DFT results

- NbB$_4$ (C2/m): PET-OMat-S (machine-learned potential) bulk modulus B 229 GPa
- ZrFe$_6$P$_4$ (P-6m2): r²SCAN density of states within about 0.4 eV of the Fermi energy 0.570 states/eV per atom
- TiMnCoGe(110) surface (F-43m), film thickness 8.1 Å: WC (remark: doubtful: it includes the strain energy of another functional's geometry) surface energy 2.31 J/m2
- Mo2As3 (P21/m), (100) surface, 12.0 Å film: TM (remark: doubtful: it includes the strain energy of another functional's geometry) surface energy 1.02 J/m2
- BaGeAsP (I2$_1$2$_1$2$_1$): GGA-PBEsol (remark: doubtful: the gap is so narrow that the bands may be crossed or inverted) calculated band gap E$_g$ 0.11 eV
- trigonal Fr2ThI6 (P-3m1): HSE06 lattice constant a 8.662 Å, c 7.164 Å, density 5.135 g/cc, average nearest-neighbor distance 3.323 Å, closest atom–atom distance 3.064 Å
- In$_4$Ga$_2$P$_3$As$_3$ (P-4m2), neutral indium-on-arsenic antisite defect (In$_{\mathrm{As}}$) (next to 4 Ga), cell size N$_{atoms}$ = 24: GGA-PBEsol (remark: doubtful) net spin magnetisation per cell 0.221 Bohr magnetons, max. atomic spin moment m$_s$ 0.034 Bohr magnetons
- Y$_6$BSe$_3$S$_2$(010) surface (C2/m), film thickness 17.6 Å: r²SCAN surface energy 0.97 J/m2